1. a Si dangling bond (backed by two Si and one O) with B in place of the Si near the interface of HfO2 on Si(001), 0.6 Å into the Si from interface 2, the lower (001) face of Si against HfO2: HSE06 (remark: one site in one model; not checked against measurements) passivation reaction energy (negative if exothermic) exchanging atoms with α-rhombohedral B and Si (Fermi level at mid-gap of Si) -0.44 eV
2. NiSi (Pnma), Ru on Ni's site: RPBE (remark: not checked against measurements) formation energy relative to that of Ru's most stable site (extreme Ni-rich limit, where a native defect costs no energy) 0.00 eV, formation energy relative to that of Ru's most stable site (extreme Si-rich limit, where a native defect costs no energy) 0.00 eV, formation energy relative to that of Ru's most stable site (chemical potentials midway between their two extremes) 0.00 eV
3. single Al atom on free-standing ML 1T-PtS2 with a top-bottom S vacancy pair at the shortest possible separation: HSE06+rVV10 on r2SCAN+rVV10 geometries (remark: the same calculation in r2SCAN+rVV10 missed its lab check; the empty opening is metastable) energy relative to the free atom (at the transition state for passing through) -4.13 eV, energy relative to an adatom on the pristine sheet (at the transition state for passing through) -2.46 eV
4. MgNi6Si6 (P6/mmm), r2SCAN structure: r2SCAN + Boltzmann transport with a constant mean free path (remark: this method missed its lab check; a component's sign depends on the scattering that is assumed; so anisotropic that a polycrystal's value can lie far from the mean) ordinary weak-field Hall coefficient at 295 K (negative if electron-like) (field along a) -1.59 ×10⁻¹⁰ m³/C, ordinary weak-field Hall coefficient at 295 K (negative if electron-like) (field along c) -4.32 ×10⁻¹⁰ m³/C, ordinary weak-field Hall coefficient at 295 K (negative if electron-like) (averaged over directions) -2.50 ×10⁻¹⁰ m³/C
5. the gas-phase ion-pair formation e⁻ + GeCl2(NMe3) → GeCl(NMe3)⁺ + Cl⁻ + e⁻: r2SCAN-D4//ωB97X-D3(BJ) (remark: not checked against measurements) thermochemical threshold energy at 0 K 6.66 eV
6. the gas-phase dissociative ionization e⁻ + BiCl → Bi + Cl⁺ + 2 e⁻: PBE0-D3(BJ)//ωB97X-D3(BJ) (remark: not checked against measurements) thermochemical threshold energy at 0 K 16.11 eV
7. gaseous Ni(CO)3(NMe3), name: tricarbonyl(trimethylamine)nickel: ωB97M-V//ωB97X-D3(BJ) Ni 3d share of the orbital emptied by vertical ionization 71 %, C 2p share of the orbital emptied by vertical ionization 10 %, O 2p share of the orbital emptied by vertical ionization 6 %, N 2p share of the orbital emptied by vertical ionization 6 %, root-mean-square radius of the orbital emptied by vertical ionization 1.4 Å
8. amorphous YAl, melt-quenched: PBEsol (remark: even the perfect host changes shape in PBEsol, so it may not keep this structure; a learned potential made the glass) shortest distance from Al to the nearest Al 2.51 Å, shortest distance from Al to the nearest Y 2.84 Å, shortest distance from Y to the nearest Y 3.07 Å